DFT results

Rb2MgMnF6 (Fm-3m), spins alternating (001) planes by DFT-HSE06 => net magnetization 0.00 μ_B/atom
hexagonal W2Fe3Si (P63/mmc, hexagonal), 120° spin structure by DFT-PBEsol => net magnetization 0.00 μ_B/atom